First-principles data

r2SCAN meta-GGA predicts that tetragonal LaGaAl$_{44}$Si$_{14}$ [P4/m] has a crystallographic density D$_{x}$ of 3.12 g cm⁻³, an E$_{hull}$ (compound itself excluded from the hull) of 187 meV per atom, an E$_{coh}$ of 3.69 eV per atom and an electronic DOS g(E$_{F}$) of 0.37 per eV per atom.
r2SCAN meta-GGA predicts that monoclinic RbCuU$_{2}$V$_{2}$O$_{12}$ [P2$_{1}$/c] has a crystallographic density D$_{x}$ of 4.54 g cm⁻³ and an E$_{coh}$ of 5.97 eV per atom.
r2SCAN meta-GGA predicts that LaCuMgS3 [Cmcm] has a crystallographic density D$_{x}$ of 4.63 g cm⁻³, an E$_{hull}$ (compound itself excluded from the hull) of 29 meV per atom and an E$_{coh}$ of 4.73 eV per atom.
r2SCAN+rVV10 predicts that tetragonal Li$_{2}$LaAlTe$_{4}$ [I$\bar{4}$2m] has a crystallographic density D$_{x}$ of 5.02 g cm⁻³, an E$_{hull}$ (compound itself excluded from the hull) of 54 meV per atom and an E$_{coh}$ of 3.82 eV per atom.
r2SCAN meta-GGA gives triclinic CdZn$_{3}$In$_{2}$Al$_{2}$As$_{4}$S$_{4}$ [P1] a crystallographic density D$_{x}$ of 4.58 g cm⁻³, an E$_{hull}$ (compound itself excluded from the hull) of 39 meV per atom and an E$_{coh}$ of 3.24 eV per atom.
r2SCAN+rVV10 predicts that monoclinic CoRuSbTe$_{3}$ [P2$_{1}$] has a crystallographic density D$_{x}$ of 8.66 g cm⁻³, an E$_{hull}$ (compound itself excluded from the hull) of 76 meV per atom and an E$_{coh}$ of 3.90 eV per atom.
r2SCAN meta-GGA gives Hf3Rh4Si4 [Immm] a crystallographic density D$_{x}$ of 10.41 g cm⁻³, an E$_{hull}$ (compound itself excluded from the hull) of 26 meV per atom, an E$_{coh}$ of 6.46 eV per atom and an electronic DOS g(E$_{F}$) of 0.45 per eV per atom.
r2SCAN+D4 gives rhombohedral Lu$_{2}$Te$_{3}$ [R$\bar{3}$m] a crystallographic density D$_{x}$ of 7.31 g cm⁻³ and an E$_{hull}$ (compound itself excluded from the hull) of 72 meV per atom. As measured, Lu2Te3 (orthorhombic, Fddd) has a density of 7.8 g/cm³ (298 K).
r2SCAN+rVV10 gives trigonal In$_{2}$Ta$_{3}$HSe$_{6}$ [P$\bar{3}$c1] a crystallographic density D$_{x}$ of 7.84 g cm⁻³, an E$_{hull}$ (compound itself excluded from the hull) of 49 meV per atom, an E$_{coh}$ of 4.81 eV per atom and an electronic DOS g(E$_{F}$) of 0.23 per eV per atom.
r2SCAN+rVV10 predicts that MgBeS2 [I-42d] has a crystallographic density D$_{x}$ of 2.24 g cm⁻³, an E$_{hull}$ (compound itself excluded from the hull) of 76 meV per atom and an E$_{coh}$ of 4.36 eV per atom.
r2SCAN+U predicts that trigonal ZnMnTeO$_{6}$ [P312] has a crystallographic density D$_{x}$ of 5.92 g cm⁻³ and an E$_{hull}$ (compound itself excluded from the hull) of -11 meV per atom.
r2SCAN meta-GGA predicts that orthorhombic MnFe$_{4}$Te$_{4}$ [Pmm2] has a crystallographic density D$_{x}$ of 6.20 g cm⁻³ and an E$_{coh}$ of 3.57 eV per atom.
r2SCAN+rVV10 predicts that SiO2 [I-42d] has a crystallographic density D$_{x}$ of 2.31 g cm⁻³, an E$_{hull}$ (compound itself excluded from the hull) of 20 meV per atom and an E$_{coh}$ of 6.54 eV per atom. In experiments on SiO2 (phase not stated), the density is 2.65 g/cm³ (crystalline). In experiments on SiO2 (α-tridymite), the cohesive energy is 6.3675 eV per atom (0 K).
vdW-DF-cx gives rhombohedral Ba$_{4}$Cu$_{3}$Si$_{5}$ [R3] a crystallographic density D$_{x}$ of 5.11 g cm⁻³ and an electronic DOS g(E$_{F}$) of 0.63 per eV per atom.
r2SCAN+U gives Ba2In2O5 [Pnma] a crystallographic density D$_{x}$ of 6.32 g cm⁻³ and an E$_{hull}$ (compound itself excluded from the hull) of 2 meV per atom.
r2SCAN+rVV10 gives Ag16Cd7MoSi8Te8Se24 [Cm] a crystallographic density D$_{x}$ of 5.67 g cm⁻³, an E$_{hull}$ (compound itself excluded from the hull) of 104 meV per atom, an E$_{coh}$ of 3.26 eV per atom and an electronic DOS g(E$_{F}$) of 0.00 per eV per atom.